| Crystal | Space group | System | Functional | Remark | Lowest zone-centre optic mode frequency (negative when imaginary) [cm-1] |
|---|---|---|---|---|---|
| trigonal ordered Sn0.25Si0.25Ge0.5 | P3m1, No. 156 | - | GFN1-xTB (tight binding) | - | 25.47 |
| beta-Sn | I41/amd, No. 141 | - | PET-OMAD-S (machine-learned potential) | - | 40.59 |
| Fe2Ga2S5 | P-3m1 | -1.2% uniaxial strain along [11-20] | r2SCAN+rVV10 | not the ground state | -416.9 |
| fluorite-type SrCl2 | Fm-3m | -0.8% uniaxial strain along [110] | rVV10 | - | 142.0 |
| Ti3Ir2Pt | P4/mmm | - | HSE06 | - | 60.69 |
| TiSn3S6Te2 | P3m1 | - | HSE06+D3(BJ) | - | 20.85 |
| trigonal NiS2 | P-3m1, No. 164 | on the lattice of NiSe2 | LDA | - | 197.6 |
| Ti6O | P-31m | +2% uniaxial strain along [11-20] | r2SCAN | - | 152.7 |